compound  symmetry  case  theory  remark  result
monoclinic NbSnBi  No. 9  -  PET-OMat-S (machine-learned potential)  -  isotropic shear modulus μ (Hill approximation) 47.40 GPa; Young's modulus (Voigt–Reuss–Hill average) 121.2 GPa; Poisson's ratio from the Hill-averaged bulk and shear moduli 0.278; polycrystalline longitudinal elastic wave velocity v_l 3.980 km/s; polycrystalline transverse sound velocity 2.207 km/s; Debye temperature from elastic constants 254.0 K
orthorhombic Fe9PtPd2  No. 65  -  EAM (force field)  -  isotropic shear modulus μ (Hill approximation) 44.45 GPa; Young's modulus (Voigt–Reuss–Hill average) 121.0 GPa; Poisson's ratio from the Hill-averaged bulk and shear moduli 0.361; polycrystalline longitudinal elastic wave velocity v_l 4.493 km/s; polycrystalline transverse sound velocity 2.094 km/s; Debye temperature from elastic constants 303.0 K
monoclinic TiPdS4  No. 10  lattice fixed to that of HfPdS4  rVV10  -  isotropic shear modulus μ (Hill approximation) 16.68 GPa; Young's modulus (Voigt–Reuss–Hill average) 41.05 GPa; Poisson's ratio from the Hill-averaged bulk and shear moduli 0.231
cubic La2MnTiO6  No. 225  -  PET-OMat-S (machine-learned potential)  -  isotropic shear modulus μ (Hill approximation) 62.48 GPa; Young's modulus (Voigt–Reuss–Hill average) 163.4 GPa; C11 290.6 GPa; C12 67.31 GPa; C44 41.49 GPa
SiGe  P-3m1  -  PET-OMAD-S (machine-learned potential)  -  isotropic shear modulus μ (Hill approximation) 46.63 GPa; Young's modulus (Voigt–Reuss–Hill average) 116.2 GPa; C11 143.0 GPa; C12 49.49 GPa; C13 33.66 GPa; C33 165.5 GPa
tetragonal K2MnCoF6  No. 123  -  PET-OMat-S (machine-learned potential)  not the ground state  isotropic shear modulus μ (Hill approximation) 30.79 GPa; Young's modulus (Voigt–Reuss–Hill average) 79.76 GPa; C11 115.4 GPa; C12 39.73 GPa; C13 39.17 GPa; C33 116.7 GPa
monoclinic Ga5PAs4  No. 8  -  MACE-MPA-0 (machine-learned potential)  -  isotropic shear modulus μ (Hill approximation) 36.62 GPa; Young's modulus (Voigt–Reuss–Hill average) 93.33 GPa; Poisson's ratio from the Hill-averaged bulk and shear moduli 0.274; Vickers hardness predicted by an empirical model 5.529 GPa; polycrystalline longitudinal elastic wave velocity v_l 4.905 km/s; polycrystalline transverse sound velocity 2.735 km/s
orthorhombic OsRh3B8  No. 38  -  SevenNet-l3i5 (machine-learned potential)  -  isotropic shear modulus μ (Hill approximation) 111.7 GPa; Young's modulus (Voigt–Reuss–Hill average) 296.2 GPa